First-principles data

Calculations on tricarbonyl(trimethylenemethane)ruthenium adsorbed on a full inhibitor layer of butylphosphonic acid (bound by BuPO3H2 + OH* → PC4H10O3* + H2O; 3.4 per nm²) on amorphous SiO2 film surface with an areal OH density of 4.1/nm² (lateral cell area 1.45 nm², under 10 Pa of gas) with transition-state theory on ωB97M-V//r2SCAN+rVV10 (remark: not checked against measurements; one patch of a glass that a learned potential made; the slab has a lower form; with estimated vibrations) yield a log10 of the equilibrium fractional coverage of the molecular (non-dissociated) precursor state at 250 °C, ignoring its reactions of -7.5.
With transition-state theory on HSE06-D3(BJ)//r2SCAN+rVV10, we obtain for acetic acid adsorbed on hydroxylated monoclinic ZrO2(-111) facet bearing 4.5 bridging OH groups per square nanometer (lateral cell area 1.33 nm², under 10 Pa of gas) (remark: not checked against measurements; includes a rearrangement of the surface) a log10 of the equilibrium fractional coverage of the molecular (non-dissociated) precursor state at 250 °C, ignoring its reactions of 0.0.
With transition-state theory on rev-vdW-DF2//r2SCAN+rVV10, we obtain for AlCl3 adsorbed on a full inhibitor layer of butanethiol (bound by BuSH → C4H9* + S* + ½ H2; 2.7 per nm²) on W(110) (clean surface) (lateral cell area 1.48 nm², under 10 Pa of gas) (remark: not checked against measurements; the inhibitors move aside, over an unknown barrier; with estimated vibrations) a log10 of the equilibrium fractional coverage of the molecular (non-dissociated) precursor state at 250 °C, ignoring its reactions of 0.0.
Calculations on tetrakis(tert-butoxo)hafnium adsorbed on a full inhibitor layer of pyridine (bound by pyridine → pyridine*; 2.5 per nm²), less one molecule per cell, on Ru(0001) (clean surface) (lateral cell area 1.57 nm², under 10 Pa of gas) with transition-state theory on optB88-vdW//r2SCAN+rVV10 (remark: not checked against measurements; with estimated vibrations) yield a log10 of the equilibrium fractional coverage of the molecular (non-dissociated) precursor state at 250 °C, ignoring its reactions of -5.4.
With transition-state theory on r2SCAN+rVV10, we obtain for MoO2Cl2 adsorbed on a full inhibitor layer of butanoic acid (bound by nPrCOOH → C4H7O* + O* + ½ H2; 3.9 per nm²) on Mo(110) (clean surface) (lateral cell area 1.54 nm², under 10 Pa of gas) (remark: not checked against measurements; it binds more strongly between the inhibitors; the inhibitors move aside, over an unknown barrier; with estimated vibrations) a log10 of the equilibrium fractional coverage of the molecular (non-dissociated) precursor state at 400 °C, ignoring its reactions of -4.2.
With transition-state theory on ωB97M-V//r2SCAN+rVV10, we obtain for bis(ethylcyclopentadienyl)ruthenium adsorbed on a full inhibitor layer of pivalic acid (bound by tBuCOOH + NH2* → C5H9O2* + NH3; 3.4 per nm²) on amorphous Si3N4 surface with 4.3 NH2 nm⁻² and 4.3 NH nm⁻² (lateral cell area 1.16 nm², under 10 Pa of gas) (remark: not checked against measurements; one patch of a glass that a learned potential made; the slab has a lower form; with estimated vibrations) a log10 of the equilibrium fractional coverage of the molecular (non-dissociated) precursor state at 250 °C, ignoring its reactions of -8.1.
With transition-state theory on r2SCAN+rVV10, we obtain for ZrCl4 adsorbed on a full inhibitor layer of butanethiol (bound by BuSH → C4H9S* + ½ H2; 5.6 per nm²) on bare TiN(100) (1.78 nm² cell, gas at 10 Pa) (remark: not checked against measurements; the reference layer relaxed to a lower form; with estimated vibrations) a log10 of the equilibrium fractional coverage of the molecular (non-dissociated) precursor state at 250 °C, ignoring its reactions of -10.0.
With transition-state theory on HSE06-D3(BJ)//r2SCAN+rVV10, we obtain for methoxo(methyl)bis(methylcyclopentadienyl)hafnium adsorbed on a full inhibitor layer of bis(dimethylamino)dimethylsilane (bound by SiMe2(NMe2)2 + H* → SiC4H12N* + C2H7N; 1.7 per nm²), less one molecule per cell, on amorphous HfO2 with 6.7 OH per nm² (1.19 nm² cell, gas at 10 Pa) (remark: not checked against measurements; one patch of a glass that a learned potential made; with estimated vibrations) a log10 of the equilibrium fractional coverage of the molecular (non-dissociated) precursor state at 250 °C, ignoring its reactions of -0.2.